formula  symmetry  method  DOS within ~0.2 eV of E_F [states/eV per atom]
MgScZn  #189  DFT-PBEsol  0.710